Task: estimate the EAM (force field) result for trigonal Co₄Cu₅Pt (space group P3m1).
Answer: stiffness matrix element C44 41.26 GPa, VRH Poisson's ratio 0.348, aggregate compressional wave velocity VP 4.518 km s⁻¹, S-wave velocity of the polycrystalline material 2.179 km s⁻¹ and θD from elastic constants 320.6 K

Q: What does SevenNet-0 (machine-learned potential) give for Ni2Mo (space group P63/mmc)?
A: The stiffness matrix element C44 is 49.41 GPa, the VRH Poisson's ratio is 0.370, the aggregate compressional wave velocity VP is 5.841 km s⁻¹, the S-wave velocity of the polycrystalline material is 2.654 km s⁻¹ and the θD from elastic constants is 387.7 K.

Q: What does SevenNet-0 (machine-learned potential) give for rhombohedral MoB₃ (space group R-3m)?
A: The stiffness matrix element C44 is 104.0 GPa, the VRH Poisson's ratio is 0.323, the aggregate compressional wave velocity VP is 8.542 km s⁻¹, the S-wave velocity of the polycrystalline material is 4.364 km s⁻¹ and the θD from elastic constants is 693.5 K.

Q: What does PET-OMat-S (machine-learned potential) give for LaScWO6 (space group P312)?
A: The stiffness matrix element C44 is 50.16 GPa, the VRH Poisson's ratio is 0.323, the aggregate compressional wave velocity VP is 5.724 km s⁻¹, the S-wave velocity of the polycrystalline material is 2.928 km s⁻¹ and the θD from elastic constants is 402.4 K.

Task: estimate the SevenNet-0 (machine-learned potential) result for tetragonal ZnLa₂Si (space group P4/mmm).
Answer: stiffness matrix element C44 21.73 GPa, VRH Poisson's ratio 0.358, aggregate compressional wave velocity VP 3.469 km s⁻¹, S-wave velocity of the polycrystalline material 1.631 km s⁻¹ and θD from elastic constants 184.7 K

Task: estimate the PET-MAD-S 1.6+D3(BJ) (machine-learned potential) result for rhombohedral AgCaTeCl (space group R-3m).
Answer: stiffness matrix element C44 17.09 GPa and VRH Poisson's ratio 0.354

Task: estimate the MACE-MPA-0 (machine-learned potential) result for U3Fe2NiAl3 (space group P-62m).
Answer: stiffness matrix element C44 59.77 GPa, VRH Poisson's ratio 0.329, aggregate compressional wave velocity VP 4.021 km s⁻¹, S-wave velocity of the polycrystalline material 2.031 km s⁻¹ and θD from elastic constants 266.1 K

Q: What does SevenNet-l3i5 (machine-learned potential) give for trigonal B₆P₂AsSb₃ (space group P3m1)?
A: The stiffness matrix element C44 is 60.53 GPa, the VRH Poisson's ratio is 0.269, the hardness (Vickers, empirical estimate) is 9.957 GPa, the aggregate compressional wave velocity VP is 6.330 km s⁻¹, the S-wave velocity of the polycrystalline material is 3.556 km s⁻¹ and the θD from elastic constants is 477.2 K.

Task: estimate the MACE-MPA-0 (machine-learned potential) result for rhombohedral Si₅C₂Ge₃ (space group R3m).
Answer: stiffness matrix element C44 38.30 GPa, VRH Poisson's ratio 0.320, hardness (Vickers, empirical estimate) 4.863 GPa, aggregate compressional wave velocity VP 5.655 km s⁻¹, S-wave velocity of the polycrystalline material 2.910 km s⁻¹ and θD from elastic constants 379.6 K

Q: What does SevenNet-0 (machine-learned potential) give for MgV4Co5 (space group P4/mmm)?
A: The stiffness matrix element C44 is 52.72 GPa and the VRH Poisson's ratio is 0.413.

Q: What does EAM (force field) give for TaAg3Al2 (space group P63/mmc) (remark: doubtful: it relaxed to a cell whose proportions differ from the given one's by over 8%)?
A: The stiffness matrix element C44 is 9.45 GPa, the VRH Poisson's ratio is 0.389, the aggregate compressional wave velocity VP is 3.729 km s⁻¹, the S-wave velocity of the polycrystalline material is 1.592 km s⁻¹ and the θD from elastic constants is 204.5 K.

Task: estimate the SevenNet-l3i5 (machine-learned potential) result for rhombohedral PdSrF₆ (space group R-3).
Answer: stiffness matrix element C44 17.33 GPa, VRH Poisson's ratio 0.308, aggregate compressional wave velocity VP 2.924 km s⁻¹, S-wave velocity of the polycrystalline material 1.540 km s⁻¹ and θD from elastic constants 203.3 K

Q: What does PET-MAD-S 1.6 (machine-learned potential) give for rhombohedral InBiF₆ (space group R-3)?
A: The stiffness matrix element C44 is 27.36 GPa, the VRH Poisson's ratio is 0.175, the aggregate compressional wave velocity VP is 2.510 km s⁻¹, the S-wave velocity of the polycrystalline material is 1.576 km s⁻¹ and the θD from elastic constants is 203.7 K.

Q: What does MACE-MPA-0 (machine-learned potential) give for rhombohedral Co₃Nb (space group R-3m)?
A: The stiffness matrix element C44 is 81.73 GPa, the VRH Poisson's ratio is 0.319, the aggregate compressional wave velocity VP is 6.291 km s⁻¹, the S-wave velocity of the polycrystalline material is 3.246 km s⁻¹ and the θD from elastic constants is 470.0 K.

Q: What does SevenNet-l3i5 (machine-learned potential) give for Ag2CuGeSe4 (space group I-4)?
A: The stiffness matrix element C44 is 15.40 GPa, the VRH Poisson's ratio is 0.397, the aggregate compressional wave velocity VP is 3.430 km s⁻¹, the S-wave velocity of the polycrystalline material is 1.416 km s⁻¹ and the θD from elastic constants is 163.2 K.

Q: What does GGA-PBEsol give for tetragonal Si₃Ge₂Sn (space group I-4m2)?
A: The stiffness matrix element C44 is 56.77 GPa, the VRH Poisson's ratio is 0.239, the hardness (Vickers, empirical estimate) is 7.060 GPa, the aggregate compressional wave velocity VP is 5.700 km s⁻¹, the S-wave velocity of the polycrystalline material is 3.339 km s⁻¹ and the θD from elastic constants is 387.7 K.

Q: What does MACE-MPA-0 (machine-learned potential) give for V3Fe4 (space group I4/mmm)?
A: The stiffness matrix element C44 is 92.73 GPa, the VRH Poisson's ratio is 0.297, the aggregate compressional wave velocity VP is 6.205 km s⁻¹, the S-wave velocity of the polycrystalline material is 3.336 km s⁻¹ and the θD from elastic constants is 481.8 K.

Task: estimate the PET-MAD-S 1.6 (machine-learned potential) result for trigonal AlIn₃P₂As₂ (space group P3m1).
Answer: stiffness matrix element C44 26.14 GPa, VRH Poisson's ratio 0.292, hardness (Vickers, empirical estimate) 4.648 GPa, aggregate compressional wave velocity VP 4.713 km s⁻¹, S-wave velocity of the polycrystalline material 2.554 km s⁻¹ and θD from elastic constants 287.7 K

Q: What does SevenNet-l3i5+D3(BJ) (machine-learned potential) give for rhombohedral CuLaF₆ (space group R-3m)?
A: The stiffness matrix element C44 is 17.83 GPa and the VRH Poisson's ratio is 0.453.

Q: What does r²SCAN give for CuAu-ordered GaInSb₂?
A: The stiffness matrix element C44 is 34.55 GPa, the VRH Poisson's ratio is 0.261, the hardness (Vickers, empirical estimate) is 4.067 GPa, the aggregate compressional wave velocity VP is 3.873 km s⁻¹, the S-wave velocity of the polycrystalline material is 2.202 km s⁻¹ and the θD from elastic constants is 229.6 K.

Task: estimate the PET-MAD-S 1.6 (machine-learned potential) result for tetragonal BiLi₃S₄ (space group I4/mmm).
Answer: stiffness matrix element C44 16.43 GPa, VRH Poisson's ratio 0.296, aggregate compressional wave velocity VP 4.348 km s⁻¹, S-wave velocity of the polycrystalline material 2.342 km s⁻¹ and θD from elastic constants 292.2 K

Task: estimate the PET-MAD-S 1.6 (machine-learned potential) result for tetragonal Al₂Ir₃Nb (space group P4/mmm).
Answer: stiffness matrix element C44 130.5 GPa, VRH Poisson's ratio 0.265, aggregate compressional wave velocity VP 5.259 km s⁻¹, S-wave velocity of the polycrystalline material 2.973 km s⁻¹ and θD from elastic constants 405.1 K

Q: What does MACE-MPA-0 (machine-learned potential) give for tetragonal CuFe₂Zr₃ (space group P4/mmm)?
A: The stiffness matrix element C44 is 32.25 GPa, the VRH Poisson's ratio is 0.355, the aggregate compressional wave velocity VP is 4.768 km s⁻¹, the S-wave velocity of the polycrystalline material is 2.261 km s⁻¹ and the θD from elastic constants is 297.1 K.

Q: What does MACE-MPA-0 (machine-learned potential) give for hexagonal Ti₄C₂PSe (space group P-6m2)?
A: The stiffness matrix element C44 is 139.1 GPa, the VRH Poisson's ratio is 0.226, the aggregate compressional wave velocity VP is 7.983 km s⁻¹, the S-wave velocity of the polycrystalline material is 4.748 km s⁻¹ and the θD from elastic constants is 665.3 K.

Q: What does PET-MAD-S 1.6 (machine-learned potential) give for rhombohedral BiTi₂As (space group R-3m) (same cell size and shape as Zr₂BiAs)?
A: The stiffness matrix element C44 is 14.88 GPa, the VRH Poisson's ratio is 0.325, the aggregate compressional wave velocity VP is 3.387 km s⁻¹, the S-wave velocity of the polycrystalline material is 1.726 km s⁻¹ and the θD from elastic constants is 201.7 K.

Q: What does MACE-MPA-0 (machine-learned potential) give for InSnSb (space group P63mc)?
A: The stiffness matrix element C44 is 20.77 GPa, the VRH Poisson's ratio is 0.287, the aggregate compressional wave velocity VP is 2.637 km s⁻¹, the S-wave velocity of the polycrystalline material is 1.442 km s⁻¹ and the θD from elastic constants is 152.6 K.

Q: What does GGA-PBEsol give for tetragonal CuNi₄Pt₃ (space group I4/mmm)?
A: The stiffness matrix element C44 is 129.8 GPa, the VRH Poisson's ratio is 0.327, the aggregate compressional wave velocity VP is 4.908 km s⁻¹, the S-wave velocity of the polycrystalline material is 2.491 km s⁻¹ and the θD from elastic constants is 359.1 K.

Q: What does PET-OMat-S (machine-learned potential) give for tetragonal In₃AuPd₁₂ (space group P4/mmm)?
A: The stiffness matrix element C44 is 61.04 GPa, the VRH Poisson's ratio is 0.391, the aggregate compressional wave velocity VP is 4.043 km s⁻¹, the S-wave velocity of the polycrystalline material is 1.713 km s⁻¹ and the θD from elastic constants is 227.5 K.

Task: estimate the PET-OMAD-S (machine-learned potential) result for rhombohedral In₂Zr₂C (space group R-3m).
Answer: stiffness matrix element C44 8.03 GPa and VRH Poisson's ratio 0.358

Q: What does PET-OMAD-S (machine-learned potential) give for tetragonal In₂AgPt₃ (space group P4/mmm)?
A: The stiffness matrix element C44 is 61.70 GPa, the VRH Poisson's ratio is 0.383, the aggregate compressional wave velocity VP is 3.765 km s⁻¹, the S-wave velocity of the polycrystalline material is 1.641 km s⁻¹ and the θD from elastic constants is 215.6 K.

Q: What does PET-MAD-S 1.6 (machine-learned potential) give for tetragonal RaLi₂SiSe₄ (space group I-42m) (same cell size and shape as Li₂RaGeSe₄)?
A: The stiffness matrix element C44 is 17.97 GPa, the VRH Poisson's ratio is 0.287, the aggregate compressional wave velocity VP is 3.417 km s⁻¹, the S-wave velocity of the polycrystalline material is 1.867 km s⁻¹ and the θD from elastic constants is 205.5 K.

Task: estimate the PET-OMat-S (machine-learned potential) result for CaVNO2 (space group I4/mcm).
Answer: stiffness matrix element C44 109.6 GPa, VRH Poisson's ratio 0.246, aggregate compressional wave velocity VP 8.857 km s⁻¹, S-wave velocity of the polycrystalline material 5.142 km s⁻¹ and θD from elastic constants 762.5 K